## electron-impact fragmentation of W(CF3)Cl5 gas into the cation W(CF3)Cl4⁺ and the atomic anion Cl⁻
ωB97M-V//ωB97X-D3(BJ) results
remark: not checked against measurements
thermochemical reaction threshold ΔE(0 K): 7.07 eV

## gas-phase dissociative ionization e⁻ + GeH2(PMe3) → GeH2⁺ (as loosely held pieces) + PMe3 + 2 e⁻
r²SCAN-D4//ωB97X-D3(BJ) results
remark: not checked against measurements
thermochemical reaction threshold ΔE(0 K): 10.58 eV

## gas-phase EI fragmentation pathway ZrCl2(OH) + e⁻ → [ZrCl2]⁺ + OH + 2e⁻
r²SCAN-D4//ωB97X-D3(BJ) results
remark: not checked against measurements
thermochemical reaction threshold ΔE(0 K): 12.79 eV

## gas-phase dissociative electron attachment e⁻ + ZrMe3 → ZrMe2 + CH3⁻
CCSD(T)//ωB97X-D3(BJ) results
remark: not checked against measurements; a ground state's spin is unsure
thermochemical reaction threshold ΔE(0 K): 3.17 eV

## gas-phase dissociative ionization e⁻ + HNEtMe → CH3NHCHCH3⁺ + H + 2 e⁻, parent molecule: ethylmethylamine
B2GP-PLYP-D3(BJ)//ωB97X-D3(BJ) results
remark: this method's mean absolute error is over its lab check's limit
thermochemical reaction threshold ΔE(0 K): 9.03 eV

## gas-phase dissociative ionization e⁻ + TiEtCl → TiCl⁺ + C2H5 + 2 e⁻
ωB97M-V//ωB97X-D3(BJ) results
remark: not checked against measurements
thermochemical reaction threshold ΔE(0 K): 9.46 eV

## EI fragmentation PH2(NCO) + e⁻ → [NCO]⁺ + PH2 + 2e⁻ (gas phase)
PBE0-D3(BJ)//ωB97X-D3(BJ) results
remark: not checked against measurements
thermochemical reaction threshold ΔE(0 K): 15.27 eV

## e + SbI → Sb+ + I- + e (ion-pair production, gas phase)
PBE0-D3(BJ)//ωB97X-D3(BJ) results
remark: not checked against measurements; an atom's spin-orbit lowering may be too small
thermochemical reaction threshold ΔE(0 K): 7.96 eV

## gas-phase dissociative electron attachment e⁻ + SiF(OMe) → SiF + OCH3⁻
ωB97M-V//ωB97X-D3(BJ) results
remark: not checked against measurements
thermochemical reaction threshold ΔE(0 K): 3.53 eV

## the gas-phase dissociative ionization e⁻ + SeMe(NHMe) → SeMe + NHMe⁺ (rearranged) + 2 e⁻
ωB97M-V//ωB97X-D3(BJ) results
remark: not checked against measurements
thermochemical reaction threshold ΔE(0 K): 8.12 eV

## gas-phase dissociative electron attachment e⁻ + MoMe3 → MoMe2 + CH3⁻
r²SCAN-D4//ωB97X-D3(BJ) results
remark: not checked against measurements
thermochemical reaction threshold ΔE(0 K): 2.51 eV

## the gas-phase ion-pair formation e⁻ + CuCl(NH3) → Cu(NH3)⁺ + Cl⁻ + e⁻
B2GP-PLYP-D3(BJ)//ωB97X-D3(BJ) results
remark: not checked against measurements
thermochemical reaction threshold ΔE(0 K): 7.24 eV